r2SCAN+rVV10 gives Zr(NMe2)4 adsorbed on GaN(0001), with NH2 on three in four of the top Ga atoms and NH3 on the rest (coverage 0.95 per nm², intact) (remark: the slab has an unscreened polarization field) a deformation energy of the surface of 0.02 eV, a deformation energy of the adsorbate of 0.27 eV, an interaction energy of the deformed adsorbate and surface of -1.07 eV and a nonlocal dispersion term of the adsorption energy of -0.72 eV.
r2SCAN+rVV10 gives Cl<sub>2</sub> on amorphous Al<sub>2</sub>O<sub>3</sub> with fluorine at 7.2 per nm² (non-dissociative adsorption, θ = 0.90 nm⁻²) (remark: one small patch, and a learned potential made the glass; the surface is metastable, as it has a lower form) a deformation energy of the surface of 0.15 eV, a deformation energy of the adsorbate of 0.00 eV, an interaction energy of the deformed adsorbate and surface of -0.70 eV, a nonlocal dispersion term of the adsorption energy of -0.19 eV, a zero-point energy change on adsorption of 0.03 eV and a highest harmonic wavenumber of the adsorbate of 520 cm-1.